DFT results

monoclinic Ta₂Ti₃C₄ (space group C2/m, No. 12), face: (3 1 -2), rich: C
functional: PBEsol
γ_(312̄) (most stable termination, C-rich limit): 2.21 J m-2
work function of the energetically preferred (312̄) termination in the carbon-rich limit: 4.00 eV